First-principles data

Cr1 Mn1 W2 (Fm-3m) by HSE06 => lowest Γ-point phonon frequency excluding acoustic modes (imaginary reported as negative) 153.7 cm⁻¹
Hg6 S1 Se2 Te3 (Pmm2) by N12 => lowest Γ-point phonon frequency excluding acoustic modes (imaginary reported as negative) 17.91 cm⁻¹
Mn3FeCo4 (P4/mmm) by MEAM (force field) => lowest Γ-point phonon frequency excluding acoustic modes (imaginary reported as negative) 100.2 cm⁻¹
Ge1 In1 Mn1 (P4/nmm) by PBEsol => lowest Γ-point phonon frequency excluding acoustic modes (imaginary reported as negative) 79.42 cm⁻¹
Si8 W1 (I4/mmm) by PBEsol => lowest Γ-point phonon frequency excluding acoustic modes (imaginary reported as negative) -140.7 cm⁻¹
Ti3CoNi2Si3 (P3m1) by MACE-MPA-0 (machine-learned potential) => lowest Γ-point phonon frequency excluding acoustic modes (imaginary reported as negative) 71.86 cm⁻¹
Pd4Tl3 (R-3) by PBEsol => lowest Γ-point phonon frequency excluding acoustic modes (imaginary reported as negative) 17.56 cm⁻¹
Ni7 Rh1 (Fm-3m) by PBEsol => lowest Γ-point phonon frequency excluding acoustic modes (imaginary reported as negative) 126.6 cm⁻¹
Ca1 O6 Se1 Ti1 (P312) by SevenNet-l3i5 (machine-learned potential) => lowest Γ-point phonon frequency excluding acoustic modes (imaginary reported as negative) 107.3 cm⁻¹
ludlockite PbFe<sub>4</sub>As<sub>10</sub>O<sub>22</sub>, (001) biaxial strain, ε<sub>∥</sub> = +1%, ε<sub>⊥</sub> = 0 by r²SCAN+rVV10 (remark: not the ground state) => lowest Γ-point phonon frequency excluding acoustic modes (imaginary reported as negative) 36.83 cm⁻¹
Cl5 Cs2 Tl1 (I4mm) by LDA => lowest Γ-point phonon frequency excluding acoustic modes (imaginary reported as negative) 32.44 cm⁻¹
Mg3 N2 O1 Zn1 (P4/mmm) by CHGNet 0.3.0 (machine-learned potential) => lowest Γ-point phonon frequency excluding acoustic modes (imaginary reported as negative) 106.5 cm⁻¹
O6 Pt1 Sb1 Tl1 (P312) by MACE-MPA-0 (machine-learned potential) => lowest Γ-point phonon frequency excluding acoustic modes (imaginary reported as negative) 79.72 cm⁻¹
Ba1 Mg2 O7 Si2 (C2/c), uniaxial strain ∥ [100]: -2% by PBEsol => lowest Γ-point phonon frequency excluding acoustic modes (imaginary reported as negative) 60.34 cm⁻¹, mean clamped-ion dielectric constant 2.959, long-wavelength refractive index n<sub>∞</sub> averaged over polarisation directions 1.720
Be1 O1 (P4<sub>2</sub>/mnm) by PBEsol => lowest Γ-point phonon frequency excluding acoustic modes (imaginary reported as negative) 181.3 cm⁻¹, mean clamped-ion dielectric constant 3.045, long-wavelength refractive index n<sub>∞</sub> averaged over polarisation directions 1.745, double refraction (n<sub>e</sub> − n<sub>o</sub>) -0.016; vs measured: Be1 O1 (P63mc): electronic permittivity 2.95 (square of refractive index), refractive index 1.679 (long-wavelength limit, n infinity); Be1 O1 (bromellite, P63mc): size of the birefringence 0.015 (at 589 nm)
Al3 Pt2 U1 (P6/mmm) by LDA (remark: not the ground state) => lowest Γ-point phonon frequency excluding acoustic modes (imaginary reported as negative) 75.81 cm⁻¹